Formula; Case; Method; Remark; Sb 3d5/2 binding energy (referenced to the vacuum level of the adsorbate-free surface, calibrated to one measured line) [eV]
OH-terminated amorphous SiO2 (4.1 OH nm⁻²); "Sb atom (in C2H5OSb; bonded to O, and to 2 O of the surface) of the adsorbed product of the step O-H* + O-Sb(OEt)2* → (O)2Sb(OEt)* + EtOH (earlier: Sb(OEt)3 binds at O-H and loses OEt as EtOH), adsorption density 0.69 nm⁻²"; PBEsol ΔSCF on r2SCAN+rVV10 geometries; "its lab check passed, but had no case like this; one small patch, and a learned potential made the glass; the surface is metastable, as it has a lower form; its calibration, in a metal, may not carry over; the product may have lower forms; less sure, as electrons probably drifted into a level that the hole pulls down"; 536.30